Calculated properties

Within PBEsol on rescaled r2SCAN geometries, a freestanding 0.77-nm-thick (100)-oriented thin film of Ir (No. 225) (4 atomic layers thick, top surface covered by an ordered oxygen overlayer at 6.7 atoms nm⁻²) is found to have a N(E<sub>F</sub>) per atom of the conductor of 1.30 states/(eV atom). Random substitution of iridium by aluminum in IrAl (No. 221) (Ir-site fraction 6%, overall site fraction 2.8/100) was studied in DFT-PBEsol, where its density of states at the Fermi level equals 0.27 states/(eV atom).